DFT results

Task: estimate the rev-vdW-DF2 result for H$_2$ on Al/Co-terminated CoAl(110) at an initial Al adatom coverage of 14.3 × 10¹⁴ cm⁻² (slab area 0.91 × 10⁻¹⁴ cm² per cell) (remark: an adsorbed state may be short-lived).
Answer: H-H bond length within the adsorbate 0.75 Å